Computed values

## reaction Mo(CH2CHCH2)Cp(CO)2(g) + 4 HCHO(g) → Mo(s) + 4 C2H2(g) + 6 CO(g) + 5 H2(g)
RPBE//rev-vdW-DF2 results
remark: this method missed its lab check, putting depositions too far uphill
reaction energy without zero-point or thermal corrections: 11.26 eV
free energy change of the reaction at 200 °C, 1 bar of each gas: 3.06 eV
free energy change of the reaction at 300 °C, 1 bar of each gas: 1.63 eV
free energy change of the reaction at 400 °C, 1 bar of each gas: 0.19 eV

## reaction MoOCl4(g) + 4 SiH3CH3(g) → MoSi2(s) + 2 SiCl2(g) + CO(g) + 15/2 H2(g) + 3 CH3(g)
rev-vdW-DF2 results
remark: this method missed its lab check, putting depositions too far uphill
reaction energy without zero-point or thermal corrections: 7.74 eV
free energy change of the reaction at 200 °C, 1 bar of each gas: 1.67 eV
free energy change of the reaction at 300 °C, 1 bar of each gas: 0.60 eV
free energy change of the reaction at 400 °C, 1 bar of each gas: -0.48 eV

## reaction Rh(EtCp)(chd)(g) + 26 H2O(g) → Rh(s) + 13 CO2(g) + 69/2 H2(g), chd: 1,3-cyclohexadiene
RPBE//rev-vdW-DF2 results
remark: this method missed its lab check, putting depositions too far uphill
reaction energy without zero-point or thermal corrections: 10.79 eV
free energy change of the reaction at 200 °C, 1 bar of each gas: -5.79 eV
free energy change of the reaction at 300 °C, 1 bar of each gas: -7.98 eV
free energy change of the reaction at 400 °C, 1 bar of each gas: -10.26 eV

## reaction Ru(CH2CHCHCH2)(PhEt)(g) + 16 O2(g) → Ru(s) + 12 CO2(g) + 8 H2O(g), PhEt: ethylbenzene
rev-vdW-DF2 results
remark: this method missed its lab check, putting depositions too far uphill
reaction energy without zero-point or thermal corrections: -66.89 eV
free energy change of the reaction at 200 °C, 1 bar of each gas: -68.23 eV
free energy change of the reaction at 300 °C, 1 bar of each gas: -68.59 eV
free energy change of the reaction at 400 °C, 1 bar of each gas: -68.97 eV

## overall reaction IrH(CO)4(g) + (9/2)O3(g) → Ir(s) + 4CO2(g) + (9/2)O2(g) + (1/2)H2O(g)
rev-vdW-DF2 results
remark: this method missed its lab check, putting depositions too far uphill
reaction energy without zero-point or thermal corrections: -17.30 eV
free energy change of the reaction at 200 °C, 1 bar of each gas: -19.09 eV
free energy change of the reaction at 300 °C, 1 bar of each gas: -19.50 eV
free energy change of the reaction at 400 °C, 1 bar of each gas: -19.90 eV

## reaction Ti(CH3CH(CH3)O)4(g) + 5/2 [AlH(CH3)2]2(g) → TiAl(s) + 4 Al(CH3CH(CH3)O)(CH3)2(g) + 3/2 H2(g) + 2 CH4(g)
r²SCAN+rVV10//rev-vdW-DF2 results
remark: this method missed its lab check, putting depositions too far uphill
reaction energy without zero-point or thermal corrections: 0.49 eV
free energy change of the reaction at 200 °C, 1 bar of each gas: -2.21 eV
free energy change of the reaction at 300 °C, 1 bar of each gas: -2.77 eV
free energy change of the reaction at 400 °C, 1 bar of each gas: -3.32 eV

## reaction Ti(N(CH3)2)2Cl2(g) + Si2Cl6(g) + 3 H2(g) → TiSi2(s) + 2 CH3NCH2(g) + 8 HCl(g)
rev-vdW-DF2 results
remark: this method missed its lab check, putting depositions too far uphill
reaction energy without zero-point or thermal corrections: 8.84 eV
free energy change of the reaction at 200 °C, 1 bar of each gas: 5.06 eV
free energy change of the reaction at 300 °C, 1 bar of each gas: 4.35 eV
free energy change of the reaction at 400 °C, 1 bar of each gas: 3.65 eV

## the reaction TiBr4(g) + 13/2 [Al(CH3)2Cl]2(g) + 13/2 H2(g) → Al3Ti(s) + 26/3 Al(CH3)3(g) + 4/3 AlBr3(g) + 13 HCl(g)
optB88-vdW//rev-vdW-DF2 results
remark: this method missed its lab check, putting depositions too far uphill
reaction energy without zero-point or thermal corrections: 24.57 eV
free energy change of the reaction at 200 °C, 1 bar of each gas: 16.97 eV
free energy change of the reaction at 300 °C, 1 bar of each gas: 15.49 eV
free energy change of the reaction at 400 °C, 1 bar of each gas: 14.04 eV